Calculated properties

Pb10S8TeSe (P-1) by PBE => avg. distance from Te to its 6 NNs 3.188 Å
Pb4SnTeS4 (Cm) by PBEsol => avg. distance from Te to its 6 NNs 3.137 Å, avg. distance from S to its 6 NNs 2.961 Å